DD-PBE0 on HSE06 geometries predicts that an In dopant on a Ga site complexed with an O self-interstitial in β-Ga2O3 in No. 12 (charge -1, spin 1/2, on the Ga site with 6 O at a mean 2.00 Å, about C1 symmetry, nucleus: In with 7 O at 2.10 to 2.29 Å, part of the defect, 2.29 Å from the atom with the most spin) (remark: this charge is never the stable one) has a CQ(¹¹⁵In) of 134 MHz and a N↑ − N↓ in the atom's Voronoi cell of -0.007 electrons.
r²SCAN predicts that an O vacancy near the SiO2/Si0.5Ge0.5(001) interface, with Si0.5Ge0.5 strained to Si (5.7 Å into the amorphous SiO2 from interface 1, total charge 0, reaction: Si-Si + a free H atom → Si• + H-Si, or a bridge of H) (remark: one path at one site in one model; the start is hardly a minimum; only H's modes are counted; not checked against measurements) has a ΔZPE of the forward barrier for H of 0.002 eV, a ΔE_ZPE‡ (forward, D) of 0.002 eV, a ΔE_ZPE,rev (H) of -0.201 eV, a ΔE_ZPE,rev (D) of -0.142 eV, a ΔZPE of reaction for H of 0.203 eV and a ZPE(final state) − ZPE(initial state), D isotope of 0.144 eV.
LAK on r2SCAN geometries predicts that an O atom (bonded to 4 In; 3.00 Å from the defect) at an O vacancy (charge 0; the missing O was bonded to 3 In and 1 Zn; nearest metals In at 1.2 Å, In at 2.2 Å, In at 2.4 Å, Zn at 2.6 Å and In at 3.6 Å) in a-In-Zn-O (cation ratio In:Zn = 2:1) (remark: such values missed their lab check; a learned potential made the glass; it may ionize in a larger cell) has a ¹⁷O QCC (C_Q) of -1.95 MHz.
r2SCAN+rVV10 gives the band of the scissor of GeH2 bonded to two Ge (mixed with the scissor of GeH2 bonded to Ge; one mode per cell) at the reacting site after the step Ge2H6(g) → Ge2H5* + H* (at neighbouring atoms of two dimers in one row (bare Si and bare Ge)) on bare silicon (001) surface with a 2×1 reconstruction (slab model with a cell area of 2.4 nm²) (remark: the product may have lower forms) a harmonic vibrational frequency of 842 cm-1 and an ω_harm (D in place of H) of 601 cm-1.
rev-vdW-DF2 predicts that the reaction Si3H8* → SiH3SiH2SiH2* + H* on Si-terminated C54-TiSi2(111) precovered with 3.7 N(CH3)2 per nm² (1.36 nm² cell) (remark: this method missed its lab check on clean surfaces' barriers; the surface itself rearranges; the layer rearranges into a higher form than its reference, and a lower one may exist; any barrier to entering the layer is left out) has an ETS − E(gas-phase reactant) of 0.46 eV.
r²SCAN predicts that a N dopant on an O site complexed with a Sc dopant on a Hf site in monoclinic HfO2 in No. 14 (lowest-energy configuration for each charge state) (remark: the pair may not be bound; not checked against measurements) has a relaxation volume at charge -2, Fermi level at the top of the valence band of 5.5 Å3, a relaxation volume in charge state -2 with the Fermi level at the conduction band minimum of 3.8 Å3, a sensitivity of the defect formation energy to biaxial tensile strain in the (001) plane, charge state -2, electron chemical potential at the VBM of -95 meV/% and a dE_f/dε (uniaxial stress ∥ [100], tensile ε > 0, q = -2, EF = E_VBM) of -110 meV/%.
RPBE//rev-vdW-DF2 gives the splitting of surface-bound N2H4 into surface-bound NH2NH and one H adatom on Mo(321) with C6H5C2H5 preadsorbed at an areal density of 1.2 nm⁻² (1.67 nm² cell, PhEt: ethylbenzene) a transition-state energy relative to the adsorbed reactant of 0.61 eV and an Ea,rev (from separately adsorbed products) of 1.71 eV.
r²SCAN gives a C dopant on a N site complexed with an Al vacancy in AlN (spin magnetic moments of 0 and 1 μB in charge states +2 and +1, respectively) (remark: it has rearranged away from the named sites; the same atoms are lower as another defect; one charge is never the lowest (negative U); an unsure charge correction) a generalised configuration coordinate offset ΔQ between the +2 and +1 charge states of 1.39 amu^½ Å and a largest atomic displacement between the +2 and +1 charge states of 0.25 Å.
HSE06 gives a Mn dopant on a Ge site in α-quartz GeO2 (remark: this method missed its lab check) a most positive stable charge state of 1 e.
r²SCAN predicts that an O atom (bonded to 1 In, 1 Ga and 1 Zn; 3.75 Å from the defect) at an O vacancy (charge +2; the missing O was bonded to 3 In and 1 Zn; nearest metals Zn at 2.1 Å, In at 2.3 Å, In at 2.4 Å, In at 2.6 Å and Ga at 3.8 Å) in amorphous multicomponent oxide with In, Ga and Zn cations in a mole ratio of 3:1:1 (remark: not checked against measurements; a learned potential made the glass; without the cell's charged background, about 0.2 eV higher per unit of positive charge; with the core hole its sign may differ) has an initial-state O 1s core-level binding energy shift relative to the O average in the defect-free film of 0.04 eV and an initial-state ΔBE(O 1s) vs. the same atom without the defect of 0.16 eV.
PBE0-D3(BJ)/SMD//B3LYP-D4 gives the cleavage of the Ge–Ge bond in Ge(GeH3)(OH)2-GeH3 (Ge cluster model) by F⁻ in aqueous solution (1 M etchant, 6 more waters treated explicitly, associative channel) (remark: this method missed its lab check; the change with temperature is unreliable; ωB97M-V's barriers for Ge and SiGe are far above those from measured etch rates) a common logarithm of the transition-state theory (TST) rate per bond per second in 1 molar etchant at 80 °C of -4.1.
PBEsol on HSE06 geometries predicts that a Ga dopant on a Mg site complexed with an O vacancy in MgO (charge 0, spin 1/2, about C4v symmetry, nucleus: Ga with 5 O at 2.23 to 2.34 Å, part of the defect and with the most spin) (remark: the isotropic part lacks core polarization) has a ⁶⁹Ga isotropic hyperfine coupling of 4920 MHz and a ⁶⁹Ga anisotropic hyperfine parameter b (A∥ = a + 2b) of 0.04 MHz.
r2SCAN+rVV10 predicts that a single Al adatom on Ru(0001) under 1.5% of biaxial compression (remark: the program warned about an electronic state) has a hcp−fcc hollow-site energy difference of -0.107 eV.
r2SCAN ΔSCF on r2SCAN+rVV10 geometries gives a C atom (in C3H9Si; bonded to 3 H and Si) of reacted SiMe3Cl (split into C3H9Si (on Ta) and Cl (on Ta)) on clean Ta(110) (θ = 0.81 nm⁻²) (remark: its lab check passed, but had no case like this; other products may be lower) a binding energy of the C 1s photoemission line (zero at the Fermi level, calibrated using one measured line) of 283.83 eV.
PBEsol predicts that the band of the Al-O stretch of O bonded to two Al and Ru (mixed with the Ru-O stretch of O bonded to two Al and Ru; one mode per cell) at the reacting site after the step O-H* + RuCp2 → O-Ru(C5H5)* + CpH on α-Al2O3(0001) (hydroxylated, bridging OH: 15.3 nm⁻²) (slab model with a cell area of 1.4 nm²) (remark: not checked against measurements; the product may have lower forms) has an infrared intensity per cell for polarization perpendicular to the surface of 48 km/mol.
PBEsol (partly with r2SCAN force constants) + T-matrix and Boltzmann transport gives C on O's site in monoclinic ZrO2 in P21/c (threefold O site, charge -2, no free-carrier scattering, 1e20 defects/cm³, averaged over directions) (remark: the same calculation in r2SCAN missed its lab check on dopants that give free carriers; the defect's scattering is probably a little low; the host's anharmonic force constants fit less well than usual) a κ_lat at 300 K with the defect modeled as a pure force-constant perturbation of 9.32 W m-1 K-1.
r²SCAN predicts that a Zn atom (bonded to 4 O; 3.81 Å from the defect) at interstitial H (charge -1; as a hydroxyl; nearest metals Zn at 2.3 Å, Zn at 2.6 Å, In at 2.7 Å, In at 2.9 Å and In at 2.9 Å) in amorphous multicomponent oxide with In, Ga and Zn cations in a mole ratio of 5:1:6 (remark: not checked against measurements; a learned potential made the glass; it may ionize in a larger cell; metals trap two of the electrons, and in HSE06 such forms are almost never as stable as charge +1; includes a lasting rearrangement of the glass; without the cell's charged background, about 0.2 eV higher per unit of positive charge; with the core hole its sign may differ) has an initial-state Zn 1s core-level binding energy shift relative to the Zn average in the defect-free film of 0.20 eV and an initial-state ΔBE(Zn 1s) vs. the same atom without the defect of 0.29 eV.
CCSD(T)//ωB97X-D3(BJ) predicts that the gas-phase ion-pair formation e⁻ + SiF4(NHMe2) → SiF4⁻ + HNMe2⁺ + e⁻ (remark: not checked against measurements) has a thermochemical threshold Eth(0 K) of 9.32 eV.
harmonic transition-state theory on r2SCAN+rVV10//rev-vdW-DF2 predicts that dissociation of adsorbed Si2H6 into SiH3SiH2* and H* on Si-terminated CoSi2(111) bearing 1.8 PF3 per nm² (periodic surface cell of 1.12 square nanometres) (remark: the same calculation in rev-vdW-DF2 missed its lab check on clean surfaces' barriers; the barrier may be far too high, as the top wasn't joined to the reactant; any barrier to entering the layer is left out; no saddle, as the path falls straight to the products) has a log10 γ (reaction probability per gas-phase collision with the surface, no blocking by the layer, 300 °C) of -0.9.
harmonic transition-state theory on RPBE//rev-vdW-DF2 gives BH3(ads) → BH2(ads) + H(ads) on Ir(211) at a B precoverage of 3.7 nm⁻² (periodic surface cell of 1.09 square nanometres) (remark: a bond is so stretched that an adsorbate may be little more than its pieces; an adsorbed state may be short-lived; no saddle was found on the path) a log10 of the forward rate constant in s⁻¹ at 200 °C of 10.6, a log10 of the forward rate constant in s⁻¹ at 300 °C of 11.0 and a log10 of the forward rate constant in s⁻¹ at 400 °C of 11.3.
PBEsol at r2SCAN's lattice gives an O dopant on a F site complexed with an O dopant on a F site in alpha-CaF2 (charge state +2, Cs symmetry, close to C2v) a bond length r(O–O) in the defect center of 1.234 Å.
HSE06 on r2SCAN+rVV10 geometries gives Pca2₁ Hf0.5Zr0.5O2 with 3.12% Be on cation sites, compensated by vacancies on 1.56% of O sites ((001) layer, -2% biaxial strain, one quasi-random Zr16Hf15BeO63 structure, lowest polarization-inversion path found with no constraint on the path, 32 formula units) a calculated energy gap (at the transition state) of 5.48 eV.
RPBE on r2SCAN geometries gives Bi solute in Ru2Al3 in No. 139 (chemical-potential range limited by precipitation of the pure elements or by vacancies forming spontaneously, without other compounds as competing phases) (remark: the same calculation in r2SCAN missed its lab check; this route is in doubt) a Q (V_Ru mechanism, equilibrium, Ru-rich, from the most stable site) of 7.35 eV, a Q (V_Al mechanism, equilibrium, Ru-rich, from the most stable site) of 2.64 eV, a Q (V_Ru mechanism, equilibrium, Al-rich, from the most stable site) of 3.23 eV and a Q (V_Al mechanism, equilibrium, Al-rich, from the most stable site) of 4.13 eV.
PBE0-D3(BJ) on r2SCAN+rVV10 geometries predicts that the reaction Si-C + H2S → Si-SH + H-C of one molecule with one Si-C bond in hydrogen-free silicon oxycarbide glass with 9 atomic percent carbon (simulated as Si42C10O64) (bond with the minimum transition-state energy among those sampled) (remark: barely checked against measurements; the glass is a bond-switching model; probably about 0.2 eV too low, to judge by coupled cluster on molecules) has an activation energy relative to the molecule's lowest-energy state next to the bond of 1.98 eV.
PBEsol on r2SCAN geometries predicts that a Ga dopant on a N site in MoN in No. 62 (chemical-potential range limited by precipitation of the pure elements or by vacancies forming spontaneously, without other compounds as competing phases) (remark: not checked against measurements; the perfect host can distort, which makes this less sure) has a solution energy of Ga under Mo-rich conditions, relative to bulk Ga of 4.11 eV and a solution energy of Ga under N-rich conditions, relative to bulk Ga of 5.18 eV.
HSE06 on r2SCAN+rVV10 geometries gives cation–anion codoped Pca2₁ HfO2 (Sc on 6.25% of cation sites, H on 3.12% of anion sites) (σ = 0, one Hf30Sc2O62H2 SQS supercell, coherent polarization reversal with polar/spacer layer exchange) (remark: another path to the same state is lower) a calculated energy gap (at the transition state) of 6.21 eV.
PBEsol predicts that amorphous Ru48Al12N40 (melt-quenched) (remark: some light atoms bonded to each other; not fully relaxed; a learned potential made the glass) has a density of states at the Fermi level of 0.58 states/(eV atom).
RPBE//rev-vdW-DF2 gives the step CH3OH* → CH3* + OH* on the (211) surface of rhodium precovered with 1.7 (Cp) per nm² (periodic surface cell of 1.78 square nanometres) (remark: the layer rearranges into a higher form than its reference, and a lower one may exist; the search may have missed a lower arrangement of the layer; the clean surface's cell may differ in width) a coverage-induced shift of the transition-state energy from its clean-surface value, both relative to the gas phase of 0.63 eV.
RPBE//rev-vdW-DF2 gives Cu(dmap) adsorbed on Al-terminated θ-CuAl2(001) precovered with 10.9 O per nm² (1.83 nm² cell, dmap: 1-dimethylamino-2-propoxide) (remark: the same calculation in rev-vdW-DF2 missed its lab check on clean surfaces; the surface itself rearranges; the layer rearranges into a lower form than its reference) a ΔEf (vs. Cu(s), CH4(g), H2O(g), NH3(g), H2(g)) of 4.88 eV.
r²SCAN gives B on Si's site next to Mg on Si's site in alpha-quartz SiO2 in P3221 (in its lowest form at each charge) (remark: not checked against measurements) a lowest diagonal component of the elastic dipole tensor in its principal axes, for charge state -1 and a Fermi level at the valence band edge (positive if it swells the crystal) of -4.7 eV, a median eigenvalue of Pij for q = -1 and EF = Ev (positive = lattice expansion) of 7.3 eV and a P1 in the -1 charge state for EF = Ev (elastic dipole principal values ordered P1 ≥ P2 ≥ P3, positive for dilatation of the crystal) of 10.1 eV.
HSE06-D3//r2SCAN+rVV10 gives SiH2Cl2 adsorbate on GaN(0001) with H atop three out of four surface Ga atoms (non-dissociative adsorption, θ = 0.95 nm⁻²) (remark: not checked against measurements; the slab has an unscreened polarization field; at best metastable, as a reacted form is lower in r2SCAN+rVV10; a bond of the surface opens) an adsorption energy, negative when adsorption is favourable of -0.88 eV.
LAK on r2SCAN geometries predicts that an In atom (bonded to 5 O; to 6 O without the defect; 3.81 Å from the defect) at an O vacancy holding two H (charge 0; as two H on metals; the missing O was bonded to 3 In and 1 Ga; nearest metals In at 1.9 Å, In at 2.1 Å, Ga at 2.4 Å, In at 2.5 Å and In at 3.9 Å) in a-In-Ga-O (cation ratio In:Ga = 1:1) (remark: such values missed their lab check, which had only other elements; a learned potential made the glass) has a ¹¹⁵In nuclear quadrupole coupling constant (C_Q) of 370 MHz.